- clean Ni(111) single-crystal surface, ordered monolayer of the sulfonic acid C8H18O3S (R-SO3H → RSO3* + ½ H2, R = octyl), 4.81 molecules per nm², 1 per cell: BEEF-vdW on rev-vdW-DF2 geometries (remark: not checked against measurements; uncertain by about 0.2 μB) spin moment of the ferromagnetic slab after coating minus that before 0.2 μB per molecule